{"formula": "Ni3Te4", "sg": "C2/m", "xc": "DFT-r2SCAN", "mean first-shell distance ⟨R⟩ for the Ni site [Å]": 2.816}
{"formula": "ordered Mg1.5Cd0.5Hf2Ni3", "sg": "Pm", "xc": "DFT-r2SCAN", "mean first-shell distance ⟨R⟩ for the Ni site [Å]": 2.771}
{"formula": "ordered NiGe0.4Si0.6", "sg": "P2/m", "xc": "DFT-PBEsol", "mean first-shell distance ⟨R⟩ for the Ni site [Å]": 2.634}
{"formula": "Nb2CrMn3Ni6", "sg": "C2/m", "xc": "DFT-PBEsol", "remark": "doubtful", "mean first-shell distance ⟨R⟩ for the Ni site [Å]": 2.661}